DFT results

When In4P2AsSb in Pm is calculated with r2SCAN, the mean distance from In to its 4 nearest neighbours is 2.654 Å.